A Si atom (bonded to 4 Cl, and to O of the surface) of intact adsorbed SiCl4 on AlN(0001) with H2O adsorbed on a quarter of the first-layer Al atoms and OH on all the others (coverage 1.00 per nm²) was studied in PBEsol ΔSCF on r2SCAN+rVV10 geometries (remark: not checked against measurements; the slab has an unscreened polarization field; the surface is metastable, as it has a lower form; partly dissociated, with a bond stretched by over 18%; a bond of the surface opens), where its Si 2p3/2 core-level shift with respect to Si bound to 4 Cl atoms in gaseous SiCl4 equals -2.23 eV.

Within r2SCAN ΔSCF on r2SCAN+rVV10 geometries, a Si atom (in a molecule with no bond to the surface; bonded to 2 C and 2 Cl) of intact adsorbed SiMe2Cl2 on a-SiO2 (4.1 OH/nm²) (coverage 0.69 per nm²) (remark: not checked against measurements; one small patch, and a learned potential made the glass; the surface is metastable, as it has a lower form) is found to have a core-level Si 2p3/2 binding-energy shift (relative to Si bonded to 2 C and 2 Cl in gaseous SiMe2Cl2) of -0.34 eV, an initial-state part of the Si 2p3/2 shift (relative to Si bonded to 2 C and 2 Cl in gaseous SiMe2Cl2) of 0.36 eV and a final-state (screening) part of the Si 2p3/2 shift (relative to Si bonded to 2 C and 2 Cl in gaseous SiMe2Cl2) of -0.70 eV.

Within r2SCAN ΔSCF on r2SCAN+rVV10 geometries, a Si atom (bonded to H and 3 Cl, and to 2 O of the surface) of intact adsorbed SiHCl3 on hydroxylated monoclinic ZrO2(-111), with 4.5 bridging OH per nm² (coverage 0.75 per nm²) (remark: not checked against measurements; at best metastable, as a reacted form is lower; a bond of the surface opens) is found to have a Si 2p3/2 CLS (ref. Si bonded to H and 3 Cl in SiHCl3 gas) of -2.71 eV, a Si 2p3/2 initial-state CLS relative to the Si bonded to H and 3 Cl in the free SiHCl3 molecule of -1.12 eV and a final-state component of the Si 2p3/2 core-level shift (CLS) vs. Si bonded to H and 3 Cl in gas-phase SiHCl3 of -1.59 eV.

Within HSE06 ΔSCF on r2SCAN+rVV10 geometries, a Si atom (bonded to 3 H and Si; one of 2 alike) of intact adsorbed Si2H6 on amorphous HfO2 with 6.7 F per nm² (coverage 0.84 per nm²) (remark: not checked against measurements; one small patch, and a learned potential made the glass; the surface is metastable, as it has a lower form) is found to have a Si 2p3/2 BE shift (reference: Si attached to Si and 3 H in Si2H6 vapor) of 0.14 eV.